Simulation summary

Compound	System	Method	Remark	Result
gaseous MoOF2⁻	doublet, anion of: difluorooxomolybdenum	B2GP-PLYP-D3(BJ)//ωB97X-D3(BJ)	-	electronic energy of the quartet relative to the doublet 0.44 eV
β-Ga2O3 (C2/m) with 8.33% Zr occupancy of the Ga sublattice (N_Zr = 3.2×10²¹ cm⁻³)	neutral impurity under periodic boundary conditions, site surrounded by 6 O, cell held at the undoped r2SCAN lattice, without spin-orbit coupling	LAK on r2SCAN geometries	the same calculation in HSE06 missed its lab check; the mass is rough, as the band is strongly mixed	optical effective mass of the conduction electrons 0.817 m0; unscreened plasma frequency 2.31 eV